1. CuGeLa3S7 (P6_3), Bi replacing S (site 2 of 3), 1/14 substitution: PBEsol+U (remark: doubtful) net magnetic moment of the simulation cell (spin only) 0.500 μB, maximum local spin moment 0.184 μB
2. Mn2O7Sr3 (I4/mmm), neutral O vacancy (site 3 of 3), 48-atom simulation cell: r2SCAN (remark: not the ground state) net magnetic moment of the simulation cell (spin only) 26 μB, maximum local spin moment 2.958 μB
3. Co3CuPt4 (110) surface (P4/mmm), 5.7 Å thick film: HISS calculated bandgap energy 0.00 eV
4. GeSi4Sn3 (Cmm2), neutral Si vacancy (next to 1 Ge, 2 Si and 1 Sn), 32-atom cell, chemical potentials of the pure elements: PBEsol ΔEf 1.09 eV
5. AgAu3Sn (110) surface (C2/c), 9.1 Å thick film: PBEsol E_surf 0.80 J/m2
6. Al2BaMg6 (P4/mmm), Au replacing Mg (14-fold site), Au doping level: 4.17%: r2SCAN lattice constant a 4.775 Å, lattice constant c 9.796 Å, doped-site bond distance d_avg, averaged over the 14 nearest neighbours 3.196 Å, relative change in volume per atom -1.548 %
7. Nb2O3 (R-3): PBEsol calculated bandgap energy 0.18 eV
8. B2Co5Ti3 (P4/mbm), neutral interstitial C atom, 40-atom simulation cell: LDA electronic DOS in a window of about ±0.4 eV centered on the Fermi energy 0.642 states/eV per atom
9. Mo3Ir (Pm-3n), Ce substituting for Mo, 1 in 24: r2SCAN energy of substitution 1.09 eV
10. PbSnTe2 (Pmma), neutral Sn-on-Pb antisite, 32-atom cell, chemical potentials of the pure elements: r2SCAN ΔEf 0.55 eV
11. MoPdV2 (P4/mmm): r2SCAN average volume per atom 14.3 Å^3/atom
12. HfWO4 (I41md), (110) surface, 9.6 Å film: r2SCAN+rVV10 E_surf 1.62 J/m2
13. Ge3NiPt4Sr2 (P-4m2), neutral Sr self-interstitial, 30-atom cell, chemical potentials of the pure elements: HSE06 (remark: doubtful: it includes the strain energy of another functional's geometry) ΔEf 1.13 eV
14. ScIBr (P21/m), sheet, 1 layer: rVV10 cleavage energy Ecl 0.28 J/m2
15. MgInVCl6 (P312), (11-20) surface, 9.5 Å film: HSE06 maximum local spin moment 1.843 μB
16. Ti2NbAl9 (I4/mmm), neutral Al-on-Nb antisite, 48-atom cell: r2SCAN electronic DOS in a window of about ±0.4 eV centered on the Fermi energy 0.307 states/eV per atom